With r2SCAN, we obtain for Li$_3$NbO$_4$ in #152 a Q$_{ox}$ (first step, Li extraction) of 302 mAh/g and a specific capacity for the first step of reduction by lithium of 60 mAh/g.